Computed values

According to PET-OMat-S (machine-learned potential), Zn$_{\mathrm{i}}^{×}$ in tetragonal Sr$_{2}$Zn$_{3}$Al$_{4}$Si (P-4m2, #115) (relative to the pure elements, supercell of 30 atoms) has a ΔE$_{f}$ of 1.94 eV. According to PET-MAD-S 1.6 (machine-learned potential), Al$_{\mathrm{In}}^{×}$ (site 3 of 4) in orthorhombic In$_{5}$Al$_{3}$As$_{8}$ (P222, #16) (relative to the pure elements, supercell of 32 atoms) has a ΔE$_{f}$ of -0.47 eV.